First-principles data

We ran r2SCAN with semicore states on a Ga atom (bonded to 4 O at 1.82 to 1.87 Å) (the highest in coupling of 3 such) in amorphous Ga2O3 (a-Ga2O3) (defect-free, melt-quenched sample 2) (remark: such values missed their lab check; a learned potential made the glass) and found that its ⁷¹Ga C_Q is 20.2 MHz.

We ran HSE06 on r2SCAN geometries on a Ga atom (bonded to 4 O at 1.83 to 1.86 Å) in amorphous In-Ga-Zn-O (In:Ga:Zn = 1:2:1) (defect-free, melt-quenched sample 3) (remark: such values missed their lab check; a learned potential made the glass) and found that its ⁷¹Ga C_Q is 10.5 MHz.

We ran HSE06 on r2SCAN geometries on a Ga atom (bonded to 5 O; to 6 O without the defect; 2.16 Å from the defect) at an O vacancy holding one H (charge -1; as H on metal; the missing O was bonded to 4 Ga; nearest metals Ga at 1.7 Å, Ga at 2.0 Å, Ga at 2.2 Å, Ga at 2.2 Å and Ga at 3.3 Å) in a-InGaO (In:Ga = 1:2) (remark: such values missed their lab check; a learned potential made the glass; it may ionize in a larger cell; metals trap two of the electrons, and in HSE06 such forms are almost never as stable as charge +1) and found that its ⁷¹Ga C_Q is -19.2 MHz.

When a Ga atom (bonded to 5 O; 2.75 Å from the defect) at an O vacancy holding two H (charge +2; as one H on metal and a hydroxyl; the missing O was bonded to 1 In and 2 Ga; nearest metals Ga at 1.6 Å, In at 2.1 Å, Ga at 2.7 Å, Ga at 3.0 Å and In at 3.2 Å) in a-InGaO (In:Ga = 1:1) is calculated with LAK on r2SCAN geometries (remark: such values missed their lab check; a learned potential made the glass), the ⁷¹Ga C_Q is 20.9 MHz.

We ran LAK on r2SCAN geometries on a Ga atom (bonded to 4 O at 1.80 to 1.89 Å) in amorphous In-Ga-Zn-O (In:Ga:Zn = 4:1:1) (defect-free, melt-quenched sample 1) (remark: such values missed their lab check; a learned potential made the glass) and found that its ⁷¹Ga C_Q is 20.1 MHz.

When a Ga atom (bonded to 4 O; 2.67 Å from the defect) at an O vacancy holding two H (charge 0; as two H on metals; the missing O was bonded to 2 Ga and 1 Zn; nearest metals Ga at 1.9 Å, Ga at 2.0 Å, Zn at 2.2 Å, Ga at 3.1 Å and Ga at 3.2 Å) in amorphous In-Ga-Zn-O (In:Ga:Zn = 1:3:2) is calculated with HSE06 on r2SCAN geometries (remark: such values missed their lab check; a learned potential made the glass), the ⁷¹Ga C_Q is 18.1 MHz.

When a Ga atom (with a share of the trapped electrons; neighbours O at 1.89, 1.90 and 1.91 Å; nearest metal Zn at 2.46 Å; 2.65 Å from the defect) at interstitial H (charge -1; as a hydroxyl; nearest metals In at 2.6 Å, Zn at 2.6 Å, Ga at 2.7 Å, In at 2.7 Å and In at 2.7 Å) in amorphous InGaZnO4 (a-InGaZnO4) is calculated with HSE06 on r2SCAN geometries (remark: such values missed their lab check; a learned potential made the glass; metals trap two of the electrons, and in HSE06 such forms are almost never as stable as charge +1), the ⁷¹Ga C_Q is -21.6 MHz and the asymmetry parameter of the nuclear quadrupole interaction is 0.46.

When a Ga atom (bonded to 4 O; 3.99 Å from the defect) at an O vacancy (charge +2; the missing O was bonded to 4 Zn; nearest metals Zn at 2.0 Å, Zn at 2.1 Å, Zn at 2.2 Å, Zn at 2.8 Å and Zn at 3.3 Å) in amorphous In-Ga-Zn-O (In:Ga:Zn = 1:1:4) is calculated with HSE06 on r2SCAN geometries (remark: such values missed their lab check; a learned potential made the glass), the ⁷¹Ga C_Q is 7.1 MHz.